Calculated properties

DFT (r2SCAN) predicts that polar orthorhombic Hf0.5Zr0.5O2 (space group 29) with cation-site Sm at 12.5% and compensating O vacancies on 3.12% of the O sublattice (stress-free, one quasi-random Hf14Zr14Sm4O62 cell, single domain, axis 1 the long one and 3 along the polarization as counted from fluorite) (remark: not checked against measurements; the polar phase is strongly distorted; functionals disagree widely) has an e33 piezoelectric coefficient of 0.06 C/m².
r2SCAN+rVV10 gives polar orthorhombic HfO2 (space group 29) with cation-site Y at 12.5% and compensating O vacancies on 3.12% of the O sublattice ((111) film at +2% biaxial strain, one quasi-random Hf28Y4O62 cell, single domain, axis 1 the long one and 3 along the polarization as counted from fluorite) (remark: not checked against measurements; functionals disagree widely) an e33 piezoelectric coefficient of -0.68 C/m².
r2SCAN+rVV10 gives polar orthorhombic (Pca21) HfO2 with Al on 3.12% of the cation sites, Gd on 3.12% of the cation sites and compensating vacancies on 1.56% of the O sites (stress-free, one quasi-random Hf30AlGdO63 cell, single domain, axis 1 the long one and 3 along the polarization as counted from fluorite) (remark: not checked against measurements) an e33 piezoelectric coefficient of -1.45 C/m², an e31 piezoelectric coefficient of -1.70 C/m², an e32 piezoelectric coefficient of -1.41 C/m², an e15 piezoelectric coefficient of -0.22 C/m² and an e24 piezoelectric coefficient of 0.68 C/m².
r2SCAN+rVV10 predicts that polar orthorhombic ZrO2 (space group 29) with cation-site Zn at 3.12% and compensating O vacancies on 1.56% of the O sublattice ((001) film at 0% biaxial strain, one quasi-random Zr31ZnO63 cell, single domain, axis 1 the long one and 3 along the polarization as counted from fluorite) (remark: not checked against measurements) has an e33 piezoelectric coefficient of -1.51 C/m², an e31 piezoelectric coefficient of -1.61 C/m², an e32 piezoelectric coefficient of -1.93 C/m², an e15 piezoelectric coefficient of -0.22 C/m² and an e24 piezoelectric coefficient of 0.68 C/m².
DFT-PBEsol predicts that polar orthorhombic (Pca21) ZrO2 with Ti on 18.8% of the cation sites (stress-free, one quasi-random Zr26Ti6O64 cell, single domain, axis 1 the long one and 3 along the polarization as counted from fluorite) (remark: not checked against measurements; functionals disagree widely) has an e33 piezoelectric coefficient of -2.81 C/m².
r2SCAN+rVV10 gives polar orthorhombic (Pca21) ZrO2 with Ce on 12.5% of the cation sites ((111) film at -2% biaxial strain, one quasi-random Zr28Ce4O64 cell, single domain, axis 1 the long one and 3 along the polarization as counted from fluorite) (remark: not checked against measurements) an e33 piezoelectric coefficient of -2.42 C/m², an e31 piezoelectric coefficient of -1.06 C/m², an e32 piezoelectric coefficient of -2.00 C/m², an e15 piezoelectric coefficient of -0.05 C/m² and an e24 piezoelectric coefficient of 0.84 C/m².
DFT (r2SCAN) gives wurtzite GaN with Zn on 8.33% of the cation sites and Si on 8.33% of the cation sites ((0001) film at 0% biaxial strain, one quasi-random Ga40Zn4Si4N48 cell, single domain) (remark: not checked against measurements) an e33 piezoelectric coefficient of 0.67 C/m², an e31 piezoelectric coefficient of -0.41 C/m², an e15 piezoelectric coefficient of -0.27 C/m² and an effective e31 of a clamped film of -0.58 C/m².
hybrid DFT (HSE06) gives polar orthorhombic ZrO2 (space group 29) with cation-site Cd at 3.12% and compensating O vacancies on 1.56% of the O sublattice (stress-free, one quasi-random Zr31CdO63 cell, single domain, axis 1 the long one and 3 along the polarization as counted from fluorite) (remark: not checked against measurements) an e33 piezoelectric coefficient of -1.18 C/m², an e31 piezoelectric coefficient of -1.74 C/m², an e32 piezoelectric coefficient of -1.72 C/m², an e15 piezoelectric coefficient of -0.27 C/m² and an e24 piezoelectric coefficient of 0.60 C/m².
hybrid DFT (HSE06) gives Mg and Hf co-doped wurtzite GaN (25% and 25% of cation sites, respectively) (stress-free, one quasi-random Ga24Mg12Hf12N48 cell, single domain) (remark: not checked against measurements) an e33 piezoelectric coefficient of 2.51 C/m², an e31 piezoelectric coefficient of -0.47 C/m², an e15 piezoelectric coefficient of -0.23 C/m² and an effective e31 of a clamped film of -2.11 C/m².
DFT (LDA) predicts that polar orthorhombic (Pca21) ZrO2 with Ga on 6.25% of the cation sites, Sc on 6.25% of the cation sites and compensating vacancies on 3.12% of the O sites (stress-free, one quasi-random Zr28Ga2Sc2O62 cell, single domain, axis 1 the long one and 3 along the polarization as counted from fluorite) (remark: not checked against measurements; the polar phase is strongly distorted; functionals disagree widely) has an e33 piezoelectric coefficient of -4.61 C/m².
DFT-PBEsol gives La-doped wurtzite Al0.67Sc0.33N with La on 8.33% of cation sites ((0001) film at 0% biaxial strain, one quasi-random Al28Sc16La4N48 cell, single domain) (remark: not checked against measurements) an e33 piezoelectric coefficient of 2.55 C/m², an e31 piezoelectric coefficient of -0.65 C/m², an e15 piezoelectric coefficient of -0.44 C/m² and an effective e31 of a clamped film of -2.23 C/m².
DFT-PBEsol gives Nd-doped wurtzite AlN with Nd on 25% of cation sites (stress-free, one quasi-random Al36Nd12N48 cell, single domain) (remark: not checked against measurements) an e33 piezoelectric coefficient of 1.55 C/m², an e31 piezoelectric coefficient of -0.74 C/m², an e15 piezoelectric coefficient of -0.56 C/m² and an effective e31 of a clamped film of -1.38 C/m².
DFT (LDA) predicts that Zn and Si co-doped wurtzite Al0.67Sc0.33N (4.17% and 4.17% of cation sites, respectively) (stress-free, one quasi-random Al28Sc16Si2Zn2N48 cell, single domain) (remark: not checked against measurements) has an e33 piezoelectric coefficient of 2.82 C/m², an e31 piezoelectric coefficient of -0.79 C/m², an e15 piezoelectric coefficient of -0.28 C/m² and an effective e31 of a clamped film of -2.90 C/m².
DFT (r2SCAN) predicts that Sc-doped wurtzite GaN with Sc on 41.7% of cation sites ((0001) film at -1% biaxial strain, one quasi-random Ga28Sc20N48 cell, single domain) (remark: not checked against measurements) has an e33 piezoelectric coefficient of 1.48 C/m², an e31 piezoelectric coefficient of -0.57 C/m², an e15 piezoelectric coefficient of -0.28 C/m² and an effective e31 of a clamped film of -1.39 C/m².
DFT-PBEsol predicts that Gd-doped wurtzite GaN with Gd on 4.17% of cation sites (stress-free, one quasi-random Ga46Gd2N48 cell, single domain) (remark: not checked against measurements) has an e33 piezoelectric coefficient of 0.84 C/m², an e31 piezoelectric coefficient of -0.44 C/m², an e15 piezoelectric coefficient of -0.31 C/m² and an effective e31 of a clamped film of -0.68 C/m².
r2SCAN+rVV10 predicts that polar orthorhombic HfO2 (space group 29) with cation-site Sr at 3.12% and compensating O vacancies on 1.56% of the O sublattice ((001) film at 0% biaxial strain, one quasi-random Hf31SrO63 cell, single domain, axis 1 the long one and 3 along the polarization as counted from fluorite) (remark: not checked against measurements) has an e33 piezoelectric coefficient of -1.39 C/m², an e31 piezoelectric coefficient of -1.47 C/m², an e32 piezoelectric coefficient of -1.54 C/m², an e15 piezoelectric coefficient of -0.24 C/m² and an e24 piezoelectric coefficient of 0.55 C/m².
DFT (LDA) gives polar orthorhombic ZrO2 (space group 29) with cation-site Mg at 3.12% and compensating O vacancies on 1.56% of the O sublattice ((001) film at -2% biaxial strain, one quasi-random Zr31MgO63 cell, single domain, axis 1 the long one and 3 along the polarization as counted from fluorite) (remark: not checked against measurements; functionals disagree widely) an e33 piezoelectric coefficient of -0.95 C/m².
DFT (r2SCAN) predicts that Mg and Zr co-doped wurtzite AlN (25% and 25% of cation sites, respectively) (stress-free, one quasi-random Al24Mg12Zr12N48 cell, single domain) (remark: not checked against measurements) has an e33 piezoelectric coefficient of 3.10 C/m², an e31 piezoelectric coefficient of -0.69 C/m², an e15 piezoelectric coefficient of -0.25 C/m² and an effective e31 of a clamped film of -2.99 C/m².
hybrid DFT (HSE06) predicts that Y-doped wurtzite GaN with Y on 4.17% of cation sites (stress-free, one quasi-random Ga46Y2N48 cell, single domain) (remark: not checked against measurements) has an e33 piezoelectric coefficient of 0.90 C/m², an e31 piezoelectric coefficient of -0.45 C/m², an e15 piezoelectric coefficient of -0.31 C/m² and an effective e31 of a clamped film of -0.70 C/m².
DFT (LDA) gives Ca-doped wurtzite ZnO with Ca on 8.33% of cation sites ((0001) film at -3% biaxial strain, one quasi-random Zn44Ca4O48 cell, single domain) (remark: not checked against measurements) an e33 piezoelectric coefficient of 1.00 C/m², an e31 piezoelectric coefficient of -0.82 C/m², an e15 piezoelectric coefficient of -0.65 C/m² and an effective e31 of a clamped film of -1.31 C/m².
DFT (r2SCAN) predicts that wurtzite ZnO with Li on 4.17% of the cation sites and In on 4.17% of the cation sites (stress-free, one quasi-random Zn44Li2In2O48 cell, single domain) (remark: not checked against measurements) has an e33 piezoelectric coefficient of 1.34 C/m², an e31 piezoelectric coefficient of -0.65 C/m², an e15 piezoelectric coefficient of -0.50 C/m² and an effective e31 of a clamped film of -1.35 C/m².
DFT (LDA) gives polar orthorhombic (Pca21) HfO2 with Ce on 6.25% of the cation sites ((001) film at 0% biaxial strain, one quasi-random Hf30Ce2O64 cell, single domain, axis 1 the long one and 3 along the polarization as counted from fluorite) (remark: not checked against measurements) an e33 piezoelectric coefficient of -1.55 C/m², an e31 piezoelectric coefficient of -1.22 C/m², an e32 piezoelectric coefficient of -1.37 C/m², an e15 piezoelectric coefficient of -0.12 C/m² and an e24 piezoelectric coefficient of 0.72 C/m².
DFT (r2SCAN) predicts that ZrO2 (Pca2₁) ((001) film at -3% biaxial strain, single domain, axis 1 the long one and 3 along the polarization as counted from fluorite) (remark: not checked against measurements; functionals disagree widely) has an e33 piezoelectric coefficient of -0.35 C/m².
hybrid DFT (HSE06) predicts that wurtzite-type Al0.67Sc0.33N doped with beryllium on 8.33% of the cation sites and oxygen on 8.33% of the anion sites (stress-free, one quasi-random Al28Sc16Be4N44O4 cell, single domain) (remark: not checked against measurements; functionals disagree widely) has an e33 piezoelectric coefficient of 2.51 C/m².
hybrid DFT (HSE06) predicts that polar orthorhombic (Pca21) HfO2 with Ce on 18.8% of the cation sites (stress-free, one quasi-random Hf26Ce6O64 cell, single domain, axis 1 the long one and 3 along the polarization as counted from fluorite) (remark: not checked against measurements) has an e33 piezoelectric coefficient of -1.32 C/m², an e31 piezoelectric coefficient of -1.63 C/m², an e32 piezoelectric coefficient of -1.36 C/m², an e15 piezoelectric coefficient of -0.23 C/m² and an e24 piezoelectric coefficient of 0.56 C/m².
DFT (LDA) predicts that Be-doped wurtzite ZnO with Be on 25% of cation sites ((0001) film at 0% biaxial strain, one quasi-random Zn36Be12O48 cell, single domain) (remark: not checked against measurements) has an e33 piezoelectric coefficient of 1.16 C/m², an e31 piezoelectric coefficient of -0.62 C/m², an e15 piezoelectric coefficient of -0.46 C/m² and an effective e31 of a clamped film of -1.14 C/m².
r2SCAN+rVV10 gives cation-codoped polar orthorhombic HfO2 containing La (12.5% of cation sites) and W (6.25% of cation sites) (stress-free, one quasi-random Hf26La4W2O64 cell, single domain, axis 1 the long one and 3 along the polarization as counted from fluorite) (remark: not checked against measurements) an e33 piezoelectric coefficient of -1.80 C/m², an e31 piezoelectric coefficient of -2.23 C/m², an e32 piezoelectric coefficient of -1.37 C/m², an e15 piezoelectric coefficient of -0.28 C/m² and an e24 piezoelectric coefficient of 0.52 C/m².
DFT (r2SCAN) predicts that Zn and Ti co-doped wurtzite Al0.75Sc0.25N (8.33% and 8.33% of cation sites, respectively) (stress-free, one quasi-random Al28Sc12Ti4Zn4N48 cell, single domain) (remark: not checked against measurements) has an e33 piezoelectric coefficient of 2.30 C/m², an e31 piezoelectric coefficient of -0.62 C/m², an e15 piezoelectric coefficient of -0.22 C/m² and an effective e31 of a clamped film of -1.97 C/m².
DFT (LDA) predicts that Pca2₁ HfO2:N (3.12% anion-site substitution, 1.56% of O sites vacant for charge compensation) ((111) film at 0% biaxial strain, Hf32O61N2 cell, single domain, axis 1 the long one and 3 along the polarization as counted from fluorite) (remark: not checked against measurements) has an e33 piezoelectric coefficient of -1.20 C/m², an e31 piezoelectric coefficient of -1.12 C/m², an e32 piezoelectric coefficient of -1.22 C/m², an e15 piezoelectric coefficient of -0.13 C/m² and an e24 piezoelectric coefficient of 0.67 C/m².
DFT (LDA) predicts that Zn and Ge co-doped wurtzite AlN (25% and 25% of cation sites, respectively) (stress-free, one quasi-random Al24Zn12Ge12N48 cell, single domain) (remark: not checked against measurements) has an e33 piezoelectric coefficient of 1.04 C/m², an e31 piezoelectric coefficient of -0.51 C/m², an e15 piezoelectric coefficient of -0.36 C/m² and an effective e31 of a clamped film of -0.80 C/m².
r2SCAN+rVV10 predicts that polar orthorhombic ZrO2 (space group 29) with cation-site La at 6.25% and compensating O vacancies on 1.56% of the O sublattice ((001) film at -2% biaxial strain, one quasi-random Zr30La2O63 cell, single domain, axis 1 the long one and 3 along the polarization as counted from fluorite) (remark: not checked against measurements; functionals disagree widely) has an e33 piezoelectric coefficient of -0.92 C/m².
DFT (LDA) gives wurtzite AlN with Ge on 6.25% of the cation sites and compensating vacancies on 2.08% of the cation sites (stress-free, one quasi-random Al44Ge3N48 cell, single domain) (remark: not checked against measurements) an e33 piezoelectric coefficient of 1.71 C/m², an e31 piezoelectric coefficient of -0.73 C/m², an e15 piezoelectric coefficient of -0.36 C/m² and an effective e31 of a clamped film of -1.25 C/m².